DFT results

When Ag8Zn2Ga [C2/m] is calculated with DFT (r2SCAN), the bare Drude plasma energy is 7.56 eV, the minimum unscreened ħω_p over polarizations is 7.09 eV, the −ε′/ε″ (633 nm) is 2.6, the solar absorptivity of the opaque material is 16 %, the visible light transmittance of a 10 nm film is 38 % and the hyperbolic window width is 0.00 eV.